First-principles data

Crystal & Symmetry & Functional & Remark & Energy of mixing ΔE_mix (reference states: Ga2NAs and Ga2PAs, both in space group Pmc21) [meV/atom] \\
\hline
Ga4PNAs2 & Pm, #6 & AM05 & doubtful: it includes the strain energy of another functional's geometry & 49.91 \\